formula & symmetry & case & method & remark & result \\
\hline
Si$_{2}$Cl$_{6}$ on Ni/Si-terminated NiSi(111) with 1.9 dmap nm⁻² preadsorbed & - & 1.54 nm² cell, dmap: 1-dimethylamino-2-propoxide & optB88-vdW//rev-vdW-DF2 & the same calculation in rev-vdW-DF2 missed its lab check on clean surfaces; the layer has a lower arrangement that the search missed & chemisorption or physisorption energy (negative if bound) -0.80 eV \\
Ru2Al3 & I4/mmm & free-standing 1.34 nm diameter [100] nanowire, 32 atoms per repeat, as Al19Ru13 & RPBE on rescaled r²SCAN geometries & not checked against measurements & E − E$_{bulk}$ per atom (0 K, μ of excess atoms set to that of metallic Ru) 0.521 eV per atom; surface energy per nominal area at 0 K (excess atoms referenced to Ru metal) 2.01 J/m² \\
amorphous In-Ga-Zn oxide (In:Ga:Zn = 3:2:1) & - & Ga atom (bonded to 4 O; 3.80 Å from the defect) at an O vacancy holding two H (charge +2; as one H on metal and a hydroxyl; the missing O was bonded to 1 In, 1 Ga and 1 Zn; nearest metals Zn at 1.9 Å, Ga at 1.9 Å, In at 2.3 Å, Ga at 3.3 Å and In at 3.7 Å) & DFT (r2SCAN) & not checked against measurements; a learned potential made the glass; without the cell's charged background, about 0.2 eV higher per unit of positive charge; with the core hole its sign may differ & initial-state chemical shift of the Ga 1s binding energy from its mean in the defect-free film 0.32 eV; initial-state chemical shift of the Ga 1s XPS binding energy from the same atom's defect-free value 0.15 eV \\
alpha-dibismuth triselenide & - & N substituting for Se ($\mathrm{N_{Se}}$), Wyckoff 6c, CN = 3 (Bi), d$_{avg}$ = 2.85 Å & DD-RSH-CAM & this method missed its lab check & highest thermodynamically stable charge state 0.00 e; lowest value of q among the stable charge states -1 e \\
aluminium nitride (AlN) & - & Ru substituting for Al ($\mathrm{Ru_{Al}}$), charge state -2, 3 unpaired electrons, free-carrier scattering neglected, defect concentration 1 × 10²⁰ cm⁻³, directionally averaged & HSE06 (partly with r²SCAN force constants) + T-matrix and Boltzmann transport & the same calculation in r2SCAN missed its lab check on dopants that give free carriers; leaves out scattering by the defect's spin or reorientation & phonon thermal conductivity at 300 K with the defect's mass mismatch but unchanged force constants 152 W/m-K \\
EtSH adsorbed on hydroxylated α-Al2O3(0001), with 5.1 terminal OH and 5.1 bridging OH per nm² & - & coverage 0.73 per nm², intact & RPBE-D3//r²SCAN+rVV10 & not checked against measurements & E$_{slab}$+ads − E$_{slab}$ − E$_{ads}$,free -0.61 eV \\
amorphous Ga-Zn-O with Ga:Zn = 1:5 & - & O atom (bonded to 1 Ga and 3 Zn; 3.12 Å from the defect) at an O vacancy (charge +2; the missing O was bonded to 4 Zn; nearest metals Zn at 2.1 Å, Zn at 2.4 Å, Zn at 2.6 Å, Zn at 3.0 Å and Ga at 3.2 Å) & HSE06 on r²SCAN geometries & such values missed their lab check; a learned potential made the glass; includes a lasting rearrangement of the glass & ¹⁷O quadrupole coupling C_Q (eQV_zz/h) -2.35 MHz \\
hafnium zirconate (HfZrO$_{4}$) & Pc & Fe substituting for Hf ($\mathrm{Fe_{Hf}}$), spin-polarized, total moment 6 μB at charge state 0 and 5 μB at charge state -1 & DFT (r2SCAN) & the same atoms are lower as another defect; the spin is unsure; such energies were too low in their lab check & vertical optical emission energy, conduction band to defect, charge 0 before capture 3.24 eV \\
disilicon dinitride oxide (Si$_{2}$N$_{2}$O) & - & O PKA, sinoite lattice with c < b < a, 2-fold Si-coordinated site, cell size 200 atoms, temperature 0 K, [-0.39 1 -0.21] knock-on, 48° off the vector to a bonded neighbour, N atom 2.6 Å ahead with a lateral offset of 0.6 Å & r²SCAN molecular dynamics & this method missed its lab check in oxides; from the kinematics of one head-on collision with a free atom & minimum incident Xe ion energy to transfer the threshold displacement energy (any surviving defect) 55.8 eV; knock-on threshold E$_{th}$ (incident electron energy, any stable defect) 139 keV \\
wurtzite GaN & P63mc & Cd on Ga's site next to Cd on Ga's site, charge -1, spin 1/2, about Cs symmetry, nucleus: Cd with 4 N at 2.15 to 2.19 Å, part of the defect, 2.19 Å from the atom with the most spin, the lower in isotropic coupling's size of 2 such & r²SCAN on HSE06 geometries & the isotropic part lacks core polarization & Fermi contact coupling constant of ¹¹¹Cd 223 MHz; anisotropic ¹¹¹Cd hyperfine coupling constant b (A∥ = a + 2b) -21.2 MHz \\
CH$_{3}$CH$_{2}$O on CO/Ru(0001) at a precoverage of 9.8 CO/nm² & - & 1.02 nm² surface supercell & rev-vdW-DF2 & - & net adsorbate charge (Bader partitioning of the electron density) -0.31 e; Δφ on adsorption -0.57 eV; top harmonic vibrational frequency of the adsorbed species 3085 1/cm \\
Si(110) with adsorbed H covering the rest of the surface & - & band of the Si-H stretch of SiH2 bonded to Ge and Si (2 modes per cell) at the reacting site after the step Si2H6(g) → Si2H5* + H* (at two bonded surface atoms (bare Si and bare Ge)), 1.3 nm² supercell & DFT-PBEsol & the product may have lower forms & mean length of the bonds involved in the stretch 1.506 Å \\